{"formula": "MgPd6Ag5", "sg": "Cmmm, orthorhombic", "case": "(010) surface plane, 6.0-Å-thick slab", "xc": "MS0", "computed band gap [eV]": 0.00}
{"formula": "SrCu3", "sg": "R-3m, rhombohedral", "xc": "GGA-PBEsol", "computed band gap [eV]": 0.00}
{"formula": "Zr4TaC4", "sg": "I4/m, tetragonal", "case": "(100) surface plane, 10.9-Å-thick slab", "xc": "HSE", "computed band gap [eV]": 0.00}
{"formula": "LiC2HO2", "sg": "P-1, triclinic", "case": "(010) surface plane, 9.4-Å-thick slab", "xc": "HSE06@PBE", "computed band gap [eV]": 4.47}
{"formula": "Zr2RuZn", "sg": "P4/mmm, tetragonal", "case": "(110) surface plane, 4.6-Å-thick slab", "xc": "HISS", "computed band gap [eV]": 0.00}
{"formula": "La2GaAlSi4", "sg": "Amm2, orthorhombic", "xc": "HSE", "computed band gap [eV]": 0.00}
{"formula": "InGaSSe", "sg": "Pmn21", "case": "(110) surface, 11.8 Å film", "xc": "SCAN+rVV10", "remark": "doubtful: the cells may differ in a second way, such as a distortion that only some of them made, so their differences needn't come from the stated change", "computed band gap [eV]": 1.85}
{"formula": "MgBeSe2", "sg": "P3m1", "case": "(11-20) surface, 7.8 Å film", "xc": "PBEsol+D3(BJ)", "computed band gap [eV]": 3.01}
{"formula": "Rh2Pd3", "sg": "R-3m, rhombohedral", "case": "(0001) surface plane, 11.1-Å-thick slab", "xc": "HSE03", "computed band gap [eV]": 0.00}
{"formula": "LaGa6", "sg": "P4/nbm, tetragonal", "case": "(101) surface plane, 11.8-Å-thick slab", "xc": "HSE12s", "computed band gap [eV]": 0.00}
{"formula": "MgZr3Pt2PdAl2", "sg": "Amm2, orthorhombic", "case": "(110) surface plane, 5.2-Å-thick slab", "xc": "r²SCAN", "computed band gap [eV]": 0.00}
{"formula": "Rb2CaBr4", "sg": "C2/m", "case": "(100) surface, 12.2 Å film", "xc": "HLE17", "computed band gap [eV]": 5.47}
{"formula": "gallium(III) arsenate (GaAsO4)", "sg": "C2221, orthorhombic", "xc": "PBEsol+D3(BJ)", "computed band gap [eV]": 3.47}
{"formula": "Fe5Ir", "sg": "Cmmm, orthorhombic", "case": "(010) surface plane, 17.3-Å-thick slab", "xc": "v2-sregTM", "computed band gap [eV]": 0.00}
{"formula": "Cs2AuH5", "sg": "I4mm", "xc": "TASK", "computed band gap [eV]": 2.65}
{"formula": "CaPt2Ga2", "sg": "P4/nmm", "xc": "HSE", "computed band gap [eV]": 0.00}
{"formula": "Cd3SSeTe", "sg": "Cc, monoclinic", "xc": "HSE", "computed band gap [eV]": 1.53}
{"formula": "In5P4Sb", "sg": "Cm, monoclinic", "xc": "r2SCAN+D3(BJ)-ATM", "computed band gap [eV]": 0.49}
{"formula": "MgPbSnS3", "sg": "P3m1, trigonal", "case": "(11-20) surface plane, 7.9-Å-thick slab", "xc": "HSE", "computed band gap [eV]": 1.98}
{"formula": "GaAlPAs", "sg": "P3m1, trigonal", "xc": "evGW0@r2SCAN", "computed band gap [eV]": 1.95}
{"formula": "IrAg2CuAl4", "sg": "P3m1", "xc": "HSE", "computed band gap [eV]": 0.00}
{"formula": "Cd4SnS4Se", "sg": "R3m, rhombohedral", "case": "(11-20) surface plane, 5.8-Å-thick slab", "xc": "GGA-PBEsol", "remark": "doubtful: the cell's symmetry or starting geometry may have kept it from a lower structure", "computed band gap [eV]": 0.00}
{"formula": "La4Sc", "case": "(110) surface slab, ~8 Å slab cut parallel to {100} of the cubic parent structure, with Lu occupying the outermost La sites", "xc": "GGA-PBEsol", "computed band gap [eV]": 0.00}
{"formula": "Co2NiSi3", "sg": "P-3m1", "xc": "OFR2", "computed band gap [eV]": 0.00}